Formula & Symmetry & Case & Method & Remark & Result \\
\hline
GB diffusion of C in fcc Cu, Σ9 (221)[1-10] symmetric tilt boundary & - & - & RPBE & the same calculation in r2SCAN missed its lab check & energy change on segregation from the lowest-energy site in bulk Cu (negative if energetically favourable) -0.42 eV \\
α-cristobalite SiO2(101) with 4.9 Q³ silanols/nm² & - & Si atom (in C5H14OSbSeSi; bonded to 3 C and Se) of the adsorbed product of the step O-Sb(OEt)2* + Se(SiMe3)2 → O-Sb(OEt)(Se(SiMe3))* + SiMe3(OEt) (earlier: Sb(OEt)3 binds at O-H and loses OEt as EtOH), θ = 0.61 nm⁻² & r²SCAN ΔSCF on r²SCAN+rVV10 geometries & its lab check passed, but had no case like this; the product may have lower forms & initial-state contribution to the Si 2p3/2 core-level shift relative to the substrate peak -1.80 eV \\
the reaction MoO2(HBr)(NH2)Br* → MoO2(NH2)Br* + HBr* on Mo/N-terminated β-Mo2N(001) & - & - & r²SCAN+rVV10//rev-vdW-DF2 & the same calculation in rev-vdW-DF2 missed its lab check; the program warned about an electronic state; no saddle was found on the path & ΔE_max of the proposed path vs. adsorbed reactant 0.36 eV \\
In-Zn-O in the amorphous phase (In:Zn at. ratio 1:2) & - & O atom (bonded to 4 Zn; to 5 Zn without the defect; 2.88 Å from the defect) at an O vacancy holding one H (charge -1; as H on metal; the missing O was bonded to 4 Zn; nearest metals Zn at 1.7 Å, Zn at 1.8 Å, Zn at 2.3 Å, Zn at 3.2 Å and Zn at 3.4 Å) & LAK on r²SCAN geometries & such values missed their lab check; a learned potential made the glass; it may ionize in a larger cell; metals trap two of the electrons, and in HSE06 such forms are almost never as stable as charge +1; includes a lasting rearrangement of the glass & NQCC C_Q for ¹⁷O 5.42 MHz \\
amorphous In-Ga-Zn oxide (In:Ga:Zn = 5:1:6) & - & O atom (bonded to 3 In and 1 Zn; 2.51 Å from the defect) at an O vacancy (charge +2; the missing O was bonded to 3 In; nearest metals In at 2.1 Å, In at 2.3 Å, In at 2.4 Å, In at 3.0 Å and In at 3.2 Å) & HSE06 on r²SCAN geometries & such values missed their lab check; a learned potential made the glass & NQCC C_Q for ¹⁷O 2.15 MHz \\
CHCHCO* → C2H2* + CO* on Ir(100) & - & - & harmonic transition-state theory on RPBE//rev-vdW-DF2 & - & log10 k_fwd (s⁻¹) at 200 °C 12.3; log10 k_fwd (s⁻¹) at 300 °C 12.4; log10 k_fwd (s⁻¹) at 400 °C 12.5; log10 of the reverse rate constant in s⁻¹ at 300 °C, per site at unit coverages -2.7 \\
zircon-type ZrSiO4 & - & pair made of a phosphorus substitutional on silicon and an aluminum substitutional on silicon, charge 0, atom: O with 1 P at 1.54 Å and 2 Zr at 2.22 to 2.37 Å, 1.5 Å from the defect & PBEsol ΔSCF on r²SCAN geometries & such values missed their lab check & O 1s XPS chemical shift relative to the defect-free host 1.04 eV \\
Si0.5Ge0.5(100)-(2×1), with one F on each dimer atom & - & etch step (*Ge)2(*SiF)GeF + HF(g) → (*Ge)2GeF2 + *SiHF (HF breaking the Ge-Si dimer bond), simulation cell with a 1.22 nm² cross-section parallel to the surface & r²SCAN+rVV10 & not checked against measurements; one random arrangement of the alloy & reactant adsorption energy before reaction (negative means binding) -0.58 eV \\
VC & Fm-3m & B_i migration, at the highest-energy saddle point for 3D diffusion, B coordinated by 2 C & r²SCAN & run without spin, though r2SCAN would give the crystal moments & shortest B-C interatomic distance 1.45 Å; separation of the boron atom from the closest ideal B-neighboring vanadium lattice site 1.47 Å; B jump distance 2.08 Å \\
the gas-phase abstraction Ta(CH3)3Cl2 + GeH3 → Ta(CH3)3Cl + GeH3Cl & - & - & ωB97X-D3(BJ) & a structure keeps a stray imaginary mode & entropy of the doublet transition state relative to the separated reactants at 298 K and 1 bar -159.1 J/(mol K); ΔZPVE from the separated reactants to the doublet TS 8.6 kJ mol⁻¹ \\
In-Ga-O in the amorphous phase (In:Ga at. ratio 2:1) & - & O atom (of a hydroxyl; neighbours In at 2.17 Å (which has 6 O), In at 2.20 Å (6 O), In at 2.27 Å (6 O); H at 0.974 Å; 0.97 Å from the defect) at an O vacancy holding two H (charge +2; as one H on metal and a hydroxyl; the missing O was bonded to 1 In and 2 Ga; nearest metals Ga at 2.0 Å, Ga at 2.1 Å, In at 2.4 Å, In at 3.0 Å and Ga at 3.7 Å) & r²SCAN ΔSCF & a learned potential made the glass; without the cell's charged background, about 0.2 eV higher per unit of positive charge & ΔEB(O 1s) with respect to the pristine-film O average 2.26 eV \\
a-InGaZnO4 (cooling rate 3 K/ps) & - & O atom (bonded to 1 Ga and 2 Zn at 1.90 to 1.96 Å), melt-quench model no. 6, without defects & r²SCAN with semicore states & such values missed their lab check; a learned potential made the glass & NQCC C_Q for ¹⁷O 4.76 MHz \\